Computed values

compound	space group	system	method	remark	result	measured
tetragonal WSn$_{2}$	I4/mcm, tetragonal	-	DFT-PBEsol	-	density of states N(E) averaged over approximately E$_{F}$ ± 0.2 eV 0.464 states/eV per atom; G$_{H}$ 86.83 GPa; Young's modulus E in the Hill approximation 215.7 GPa; elastic stiffness constant C$_{11}$ 256.7 GPa; elastic stiffness constant C$_{12}$ 65.05 GPa; elastic stiffness constant C$_{13}$ 78.59 GPa	-
trigonal Ba$_{2}$H$_{3}$Br	P$\bar{3}$m1, trigonal	-	r2SCAN+D3(BJ)	-	wavenumber of the lowest-lying optical phonon at the Brillouin zone centre (negative if imaginary) 71.49 cm^-1; ⟨ε$_{∞}$⟩ 3.976; zero-frequency electronic refractive index (directional average) 1.994; n$_{e}$ − n$_{o}$ -0.094	-
Fr2CsK3Br6	C2/m	-	DFT-r2SCAN	-	wavenumber of the lowest-lying optical phonon at the Brillouin zone centre (negative if imaginary) 33.50 cm^-1; ⟨ε$_{∞}$⟩ 2.507; zero-frequency electronic refractive index (directional average) 1.583	-
orthorhombic V$_{4}$ReMo$_{3}$	Fmmm, orthorhombic	-	DFT-PBEsol	-	density of states N(E) averaged over approximately E$_{F}$ ± 0.2 eV 0.636 states/eV per atom; G$_{H}$ 105.0 GPa; Young's modulus E in the Hill approximation 277.4 GPa; Poisson's ratio (Voigt–Reuss–Hill average) 0.321; polycrystalline longitudinal sound velocity 6.295 km s⁻¹; transverse acoustic velocity v$_{T}$ in polycrystalline form 3.231 km s⁻¹	-
BaVAsO6	P312	-	B3PW91	-	calculated energy band gap 3.21 eV	-
rhombohedral LiAgPb$_{2}$I$_{6}$	R3, rhombohedral	at 8 GPa	r2SCAN+SOC	-	average volume per atom 30.4 Å^3/atom	-
wurtzite Si$_{0.5}$Ge$_{0.5}$	-	(0001) plane strained biaxially by +2.4%	M08-HX	doubtful	calculated energy band gap 2.78 eV	Si0.5Ge0.5 (alloy, amorphous): optical gap 1.43 eV (film, hydrogenated a-Si,Ge:H, about 50 at.% Ge, magnetron sputtered, Tauc plot)
ZnGeN2	R-3m	-	mBEEF	-	hole conductivity effective mass (directional harmonic mean) 0.630 m_e	-
orthorhombic ordered W$_{0.5}$Mo$_{0.5}$Pt	Pmm2, orthorhombic	-	MACE-MPA-0 (machine-learned potential)	-	wavenumber of the lowest-lying optical phonon at the Brillouin zone centre (negative if imaginary) 81.26 cm^-1	-
hexagonal RuRh	P$\bar{6}$m2, hexagonal	-	PET-OMAD-S (machine-learned potential)	-	G$_{H}$ 160.4 GPa; Young's modulus E in the Hill approximation 410.5 GPa; elastic stiffness constant C$_{11}$ 531.8 GPa; elastic stiffness constant C$_{12}$ 180.1 GPa; elastic stiffness constant C$_{13}$ 200.9 GPa; elastic stiffness constant C$_{33}$ 567.9 GPa	-
trigonal La$_{2}$CF$_{2}$	P$\bar{3}$m1, trigonal	-	DFT-PBEsol	-	hole conductivity effective mass (directional harmonic mean) 3.220 m_e	-
trigonal FrKAg$_{2}$Te$_{2}$	P$\bar{3}$m1, trigonal	-	MVS	-	electron effective mass m* 0.19 m_e	-
monoclinic Y$_{2}$SeS$_{2}$	C2/c, monoclinic	-	DFT-PBEsol	-	heat of formation -2.05 eV per atom	-
trigonal RbNaZrF$_{6}$	P312, trigonal	-	DFT-r2SCAN	-	heat of formation -3.63 eV per atom	-
tetragonal Ag$_{2}$ScBO$_{4}$	I$\bar{4}$, tetragonal	in the Ag$_{2}$AlBO$_{4}$ lattice	DFT-HSE06	-	calculated energy band gap 2.31 eV	-
cubic Sc$_{2}$RuNi	Fm$\bar{3}$m, cubic	-	DFT-r2SCAN	doubtful: two programs disagree under PBEsol	room-temperature resistivity 5.3 μΩ-cm	-